Calculated properties

| Formula | Method | Remark | Result |
|---|---|---|---|
| amorphous Si–Ti–O–N (33.2 at.% Si, 3.7 at.% Ti, 41.6 at.% O and 21.5 at.% N) | DFT (r2SCAN) | a learned potential made the glass | E_form -2.17 eV atom⁻¹ |
| amorphous GeAsSbS (atomic ratio Ge:As:Sb:S = 44:20:6:30) | r2SCAN with HSE06's shift | a learned potential made the glass | index of refraction at 1550 nm 4.143 |
| amorphous GeTeSe (atomic ratio Ge:Te:Se = 25:61:14) | r2SCAN with HSE06's shift | a learned potential made the glass | index of refraction at 1550 nm 4.118 |
| amorphous Hf75Lu16Al9 oxynitride with 50% N | r2SCAN with HSE06's shift | a learned potential made the glass | computed Tauc-plot optical bandgap 3.49 eV; index of refraction at 633 nm 2.404 |
| amorphous Ta–Al–La–O (12.9 at.% Ta, 12.2 at.% Al, 9.8 at.% La and 65.2 at.% O) | DFT (r2SCAN) | a learned potential made the glass | E_form -3.262 eV atom⁻¹ |
| amorphous Si–Sr–Al–O–N (33.3 at.% Si, 5.1 at.% Sr, 4.3 at.% Al, 16.1 at.% O and 41.3 at.% N) | DFT (r2SCAN) | a learned potential made the glass | static relative permittivity 8.36 |
| CoFeB glass (atomic ratio Co:Fe:B = 44:44:12) | DFT (r2SCAN) | a learned potential made the glass | material density 7.995 g/cm3; ⟨CN⟩ 12.4; average nearest-neighbor bond length 2.487 Å; E_form 0.0413 eV atom⁻¹ |
| amorphous AgSbSe (atomic ratio Ag:Sb:Se = 15:35:50) | r2SCAN with HSE06's shift | a learned potential made the glass | index of refraction at 1550 nm 3.794 |
| amorphous AsSbSe (atomic ratio As:Sb:Se = 7:33:60) | r2SCAN with HSE06's shift | a learned potential made the glass; this method failed a lab check: Tauc gap, between like materials | computed Tauc-plot optical bandgap 1.41 eV |
| amorphous Sb29Ge23S39Te9 | r2SCAN with HSE06's shift | a learned potential made the glass | index of refraction at 1550 nm 3.663 |
| amorphous GeS (atomic ratio Ge:S = 16:84) | r2SCAN+D3 | a learned potential made the glass | E_form -0.0974 eV atom⁻¹ |
| amorphous Ta–Si–Y–O–N (16.2 at.% Ta, 12.6 at.% Si, 7.2 at.% Y, 38.3 at.% O and 25.6 at.% N) | a learned potential | - | mass density ρ_m 5.943 g/cm3; number density n 72.93 atoms/nm³; cation coordination number (average) 5.158 |
| amorphous GeSeS (atomic ratio Ge:Se:S = 5:35:60) | r2SCAN with HSE06's shift | a learned potential made the glass; this method failed a lab check: Tauc gap, between like materials | computed Tauc-plot optical bandgap 2.05 eV |
| amorphous Sb18Ge7Se50Te25 | r2SCAN with HSE06's shift | a learned potential made the glass | index of refraction at 1550 nm 3.469 |
| amorphous Ge24As18S58 | r2SCAN+D3 | a learned potential made the glass | E_form -0.193 eV atom⁻¹ |
| amorphous Si–B–O–N (23.4 at.% Si, 14.4 at.% B, 49.8 at.% O and 12.4 at.% N) | r2SCAN+rVV10 | a learned potential made the glass | material density 2.210 g/cm3; Young's modulus 69.2 GPa; avg. CN of cations 3.57; average nearest-neighbor bond length 1.571 Å; E_form -2.36 eV atom⁻¹ |